{"formula": "HfGe", "sg": "Fm-3m", "xc": "HSE06 hybrid DFT", "remark": "doubtful: it includes the strain energy of another functional's geometry", "heat of formation [eV per atom]": -0.7}
{"formula": "tetragonal MoPt3Cu2", "sg": "P4/mmm, no. 123", "xc": "r2SCAN meta-GGA", "heat of formation [eV per atom]": -0.3}
{"formula": "orthorhombic Cs2NaInBr3Cl3", "sg": "Fmm2, no. 42", "xc": "MACE-MPA-0 (machine-learned potential)", "heat of formation [eV per atom]": -1.7}
{"formula": "IrPt5", "sg": "C2/m", "xc": "DFT (PBEsol)", "heat of formation [eV per atom]": 0.0}
{"formula": "orthorhombic Ag10PtAu", "sg": "Fmmm, no. 69", "xc": "DFT-LDA", "remark": "doubtful: it includes the strain energy of another functional's geometry", "heat of formation [eV per atom]": 0.0}
{"formula": "tetragonal CdMg2Cu2", "sg": "I4/mmm, no. 139", "xc": "MS2", "remark": "doubtful: it includes the strain energy of another functional's geometry", "heat of formation [eV per atom]": 0.2}
{"formula": "hexagonal MgPd2In3", "sg": "P6/mmm, no. 191", "xc": "DFT (PBEsol)", "heat of formation [eV per atom]": -0.2}
{"formula": "tetragonal Hf2NbCN2", "sg": "I4/mmm, no. 139", "xc": "r2SCAN meta-GGA", "heat of formation [eV per atom]": -1.5}
{"formula": "monoclinic Ca4Zn2SbAsBi2", "sg": "Cm, no. 8", "xc": "r2SCAN meta-GGA", "heat of formation [eV per atom]": -0.9}
{"formula": "SrBi2SnO6", "sg": "R3", "xc": "DFT-LDA", "remark": "doubtful: it includes the strain energy of another functional's geometry", "heat of formation [eV per atom]": -2.0}
{"formula": "monoclinic ordered SiSe0.5S1.5", "sg": "C2, no. 5", "xc": "PBEsol+D3(BJ)", "heat of formation [eV per atom]": -0.7}
{"formula": "tetragonal Li2CaSiSe4", "sg": "I-4, no. 82", "xc": "HSE06 hybrid DFT", "heat of formation [eV per atom]": -1.2}
{"formula": "Ti2RhNi", "sg": "P4/mmm", "xc": "MS-PBEl", "heat of formation [eV per atom]": -0.6}
{"formula": "tetragonal NiBiIn4", "sg": "P4/mmm, no. 123", "xc": "HSE06 hybrid DFT", "heat of formation [eV per atom]": -0.1}
{"formula": "tetragonal Ca2TeF2", "sg": "I4/mmm, no. 139", "xc": "PET-MAD-S 1.6 (machine-learned potential)", "heat of formation [eV per atom]": -3.3}
{"formula": "rhombohedral GaIn4As3P2", "sg": "R3m, no. 160", "xc": "r2SCAN meta-GGA", "heat of formation [eV per atom]": -0.4}